Simulation summary

Ca3LiSiS3 (space group No. 217)
functional: DFT (r2SCAN)
net magnetic moment μ: 0.00 μ_B/atom

ordered Sn0.125Ge0.75Si0.125 (space group No. 82)
functional: r2SCAN+rVV10
net magnetic moment μ: 0.00 μ_B/atom